Computed values

tetragonal TiAl3(101) in I4/mmm, terminated by a half layer of Al, with Al, Ti, Al, Al, Al and Al beneath
functional: DFT (r2SCAN)
work function Φ: 4.43 eV

α-Zn2V2O7(11-1), O-terminated, with O and ZnO beneath
functional: DFT (r2SCAN)
surface energy σ: 0.58 J/m2

tetragonal MgCdGe2As4 in I-4, Ge monovacancy (V_{Ge}), crystallographic site 2d, (x, y, z) = (0, 0.5, 0.75)
functional: r2SCAN+rVV10 with HSE06 band edges
remark: further charges may be stable
(+2/0) CTL above the VBM: 0.04 eV
(+2/0) CTL below the CBM: 1.07 eV
(0/−2) CTL above the VBM: 1.06 eV
(0/−2) CTL below the CBM: 0.05 eV

orthorhombic BaAu(100) in Pnma, Au-terminated, with Ba beneath
functional: DFT (r2SCAN)
shift of the outer Au atoms toward the vacuum, relative to the slab midplane: -0.37 angstrom

monoclinic CuNb13O33 in C2/m
functional: DFT (r2SCAN)
heat of formation: -2.81 eV atom⁻¹

orthorhombic InSbS3 in Pnma, vanadium dopant on an In site
functional: hybrid DFT (HSE06)
(+2/+1) CTL above the VBM: 0.08 eV
(+2/+1) CTL below the CBM: 2.07 eV
(+1/0) CTL above the VBM: 0.36 eV
(+1/0) CTL below the CBM: 1.79 eV
(0/−1) CTL above the VBM: 1.53 eV
(0/−1) CTL below the CBM: 0.61 eV

LaVxRh1−xO3 (x = 0.75) in P21/c, random-alloy phase
functional: hybrid DFT (HSE06)
calculated electronic band gap: 2.30 eV

monoclinic SrHg2O2Cl2 in P21/c, Li dopant on a Sr site (Li_{Sr}), reservoirs: phases into which the host would decompose
functional: r2SCAN with HSE06 band edges
remark: further charges may be stable
defect formation energy at the valence band maximum (q = +1): 2.62 eV
defect formation energy at the valence band maximum (q = 0): 2.17 eV
defect formation energy at the valence band maximum (q = -1): 3.19 eV

orthorhombic LaCuHf2N4 in Cmcm, antisite La on the Hf sublattice (La_{Hf})
functional: hybrid DFT (HSE06)
(0/−1) CTL above the VBM: 0.00 eV
(0/−1) CTL below the CBM: 1.01 eV

Ba3ZnON2 in P4/mmm
functional: r2SCAN with HSE06 band edges
p-type doping limit above the VBM: 0.88 eV
n-type doping limit below the CBM: 0.12 eV

monoclinic TaMo5(20-1) in C2/m, TaMo2-terminated, with 3 Mo beneath
functional: DFT (r2SCAN)
work function Φ: 4.59 eV

TaxCr1−xSi2 (x = 0.222) in P6222, random-alloy phase
functional: DFT (r2SCAN)
atomic volume: 12.3 Å³/atom

rhombohedral Y6WO12 in R-3, N dopant on an O site (N_{O}), on the 18f position with (x, y, z) = (0.04, 0.18, 0.89)
functional: r2SCAN with HSE06 band edges
(+3/+2) CTL above the VBM: 0.61 eV
(+3/+2) CTL below the CBM: 3.92 eV

orthorhombic LaTa3O9 in Pnma, N dopant on an O site (N_{O}), crystallographic site 8d, x/a = 0.03, y/b = 0.03, z/c = 0.16
functional: hybrid DFT (HSE06)
(+3/+2) CTL above the VBM: 0.92 eV
(+3/+2) CTL below the CBM: 3.37 eV

low-pressure Mg3BN3, hole trapped by its own lattice distortion
functional: DFT (r2SCAN)
stabilisation energy of the self-trapped state: 0.23 eV
level energy relative to the VBM (E − E_VBM): 0.84 eV
strain energy of the distorted lattice: 0.61 eV

wurtzite BP in P63mc, P monovacancy (V_{P})
functional: r2SCAN with HSE06 band edges
(+1/−1) CTL above the VBM: 0.47 eV
(+1/−1) CTL below the CBM: 1.24 eV
(−1/−2) CTL above the VBM: 1.11 eV
(−1/−2) CTL below the CBM: 0.60 eV

rhombohedral Ca2Ir3O8(10-11) in R-3m, Ca-terminated, with 2 O beneath and, on the other side, O-terminated, with O and 2 Ir beneath
functional: DFT (r2SCAN)
mean surface excess energy per unit area: 1.43 J/m2
average of the principal surface stresses (mean of both faces, tension positive): 0.7 N/m

β-Ga2O3 in C2/m, Sn on Ga's site next to Sn on Ga's site
functional: DFT (r2SCAN)
E_b for Sn_{Ga}^{+1} + Sn_{Ga}^{+1} -> (Sn_{Ga}–Sn_{Ga})^{+2} (isolated defects minus complex): -0.48 eV

monoclinic Li2FeF5 in C2/c, neutral F monovacancy (V_{F}), 8f site at (0.08, 0.32, 0.45), F-rich conditions
functional: r2SCAN+U
change in total magnetic moment: 1 μ_B

cubic Rb2B12H12(331) in Fm-3, terminated by H (out of BH), with H (out of BH2), BH (out of B2H), H (out of BH), B (out of BH), B (out of B2H), B, RbH, BH (out of BH2), BH, B (out of BH) and BH2 beneath, from the bulk band edges
functional: DFT (r2SCAN)
ionization energy: 7.47 eV

orthorhombic CuScZrS4(001) in Imma, terminated by a half layer of Cu, with Zr2S4 beneath
functional: DFT (r2SCAN)
work function Φ: 4.40 eV

trigonal MgZn2N2 in P-3m1, C dopant on a N site (C_{N}), reservoirs: phases into which the host would decompose
functional: r2SCAN with HSE06 band edges
remark: further charges may be stable
formation energy ΔE_f with the Fermi level at the center of the bandgap: 4.16 eV

TlAgO2 in R-3m, (10-11) surface, ending in half a plane of Tl over O
functional: DFT (r2SCAN)
shift of the outer Tl atoms toward the vacuum, relative to the slab midplane: -0.75 angstrom

triclinic C12H12Br2CdN2O2 in P-1, H monovacancy (V_{H}), 2i site at (0.39, 0.61, 0.15)
functional: r2SCAN+rVV10 with HSE06 band edges
(+1/0) CTL above the VBM: 1.42 eV
(+1/0) CTL below the CBM: 2.05 eV

tetragonal MgGeP2 in I-42d, antisite Ge on the Mg sublattice (Ge_{Mg})
functional: r2SCAN with HSE06 band edges
photoluminescence linewidth at 300 K for recombination of a conduction-band electron with the defect in charge state +2: 0.29 eV

monoclinic GeP in C2/m, Si dopant on a P site (Si_{P}), Wyckoff 4i, x = 0.34, y = 0, z = 0.32, growth conditions giving the defect its lowest formation energy
functional: r2SCAN+rVV10 with HSE06 band edges
formation energy ΔE_f with the Fermi level at the center of the bandgap: 1.03 eV

CaRh2Si2 in I4/mmm, (101) surface, ending in half a plane of Ca over Rh
functional: DFT (r2SCAN)
tensile surface stress τ averaged over in-plane directions: 1.1 N/m

tetragonal U2PtC2(001) in I4/mmm, U-terminated, with C beneath
functional: DFT (r2SCAN)
work function Φ: 2.01 eV

trirutile-type NiTa2O6, neutral O monovacancy (V_{O}), 8j, frac. coords. 0.3 0.3 0.33, μ_O at the O-rich limit
functional: r2SCAN+U
change in total magnetic moment: 0.0 μ_B

monoclinic Sr3Al2P4 in C2/c, Li dopant on a Sr site (Li_{Sr}), crystallographic site 4e, x/a = 0, y/b = 0.1, z/c = 0.25
functional: DD-RSH-CAM
(+1/−1) CTL above the VBM: 0.57 eV
(+1/−1) CTL below the CBM: 1.61 eV

cubic Cu12Sb4S13 in I-43m
functional: DFT (r2SCAN)
calculated electronic band gap: 0.00 eV

monoclinic FeAsS(100) in P21/c, S-terminated, with Fe beneath
functional: DFT (r2SCAN)
surface energy σ: 1.28 J/m2